First-principles data

RuNiAl$_2$ (Fm-3m, no. 225), substitutional Mn on the Ni site (MnNi), site fraction 1/8 by rev-vdW-DF2 (remark: doubtful) -> degree of spin polarisation around E$_F$ -9.72 %, net μ$_{spin}$ per cell 0.206 μ_B, largest atomic spin magnetic moment 0.345 μ_B
L10 NiFe(110) slab, film 7.1 angstroms in thickness by DFT-LDA (remark: doubtful) -> degree of spin polarisation around E$_F$ -64.48 %
MnS2 (Fd-3m) by DFT (PBEsol) (remark: doubtful: the average over energy may be far from the value at the Fermi level itself, and can even change the other way) -> degree of spin polarisation around E$_F$ -9.55 %
YCo$_4$Ni (Cmmm, no. 65) by DFT (PBEsol) -> degree of spin polarisation around E$_F$ -67.25 %, largest atomic spin magnetic moment 1.583 μ_B, E$_{mix}$ (ref. YNi$_5$ and YCo$_5$, both P6/mmm) 8.485 meV per atom
Ni(001) slab (Fm-3m, no. 225), film 5.3 angstroms in thickness by DFT-LDA -> degree of spin polarisation around E$_F$ -80.70 %, largest atomic spin magnetic moment 0.740 μ_B
Fe$_2$O$_3$(10-11) slab (R-3c, no. 167), film 5.8 angstroms in thickness by DFT (PBEsol) -> degree of spin polarisation around E$_F$ -47.05 %, largest atomic spin magnetic moment 2.090 μ_B
CeCuSb$_2$(100) slab (P4/nmm, no. 129), film 8.7 angstroms in thickness by DFT (PBEsol) -> degree of spin polarisation around E$_F$ 58.12 %, largest atomic spin magnetic moment 0.759 μ_B
Fe4AsP (P4mm) by DFT (PBE) (remark: not the ground state; doubtful: the average over energy may be far from the value at the Fermi level itself, and can even change the other way) -> degree of spin polarisation around E$_F$ -55.88 %
FeCoNi$_2$(110) slab (P4mm, no. 99), film 3.5 angstroms in thickness by DFT (PBEsol) -> degree of spin polarisation around E$_F$ -69.68 %, largest atomic spin magnetic moment 2.889 μ_B
CoCuAl$_2$(110) slab (P4/mmm, no. 123), film 10.2 angstroms in thickness by vdW-DF-cx (remark: doubtful) -> degree of spin polarisation around E$_F$ -18.26 %
FeCl$_2$ (P4$_2$/mnm, no. 136) by DFT (PBE) (remark: not the ground state) -> degree of spin polarisation around E$_F$ -100 %, largest atomic spin magnetic moment 3.440 μ_B; vs experimental value: FeCl2 (rhombohedral, R-3m): ordered moment = 4.5 μB (for Fe, neutron diffraction)
B2 CoFe(110) slab (Pm-3m, no. 221), film 6.0 angstroms in thickness by DFT (PBE) -> degree of spin polarisation around E$_F$ -51.49 %, largest atomic spin magnetic moment 2.905 μ_B